r²SCAN predicts that SrMg₂P₂ [P3̄m1] has a distance to the next valence band of 0.00 eV.

r²SCAN predicts that RhGeTe [Pbca] has a distance to the next valence band of 0.00 eV.

r2SCAN+rVV10 gives Rb₂NaLiS₂ [Ibam] a distance to the next valence band of 0.00 eV.

r2SCAN+rVV10 gives K₂CaCuCl₅ [Cmc2₁] a distance to the next valence band of 0.00 eV.

r²SCAN predicts that YMgGaS₄ [Imma] has a distance to the next valence band of 0.00 eV.

r2SCAN+rVV10 predicts that K₂MgSiSe₄ [I4̄2m] has a distance to the next valence band of 0.16 eV.

r2SCAN+rVV10 gives KCuSe [Cmcm] a distance to the next valence band of 0.14 eV.

r2SCAN+rVV10 gives CsBiCdTe₃ [Cmcm] a distance to the next valence band of 0.05 eV.

r²SCAN predicts that Sr₃Lu₄O₉ [R3] has a distance to the next valence band of 0.01 eV.

r2SCAN+rVV10 gives Sr₃CdBr₆Cl₂ [C2/m] a distance to the next valence band of 0.00 eV.

r²SCAN gives CsNa₂VO₄ [I4̄2m] a distance to the next valence band of 0.00 eV.

r²SCAN predicts that Ba3GeO5 [R3m] has a distance to the next valence band of 0.00 eV.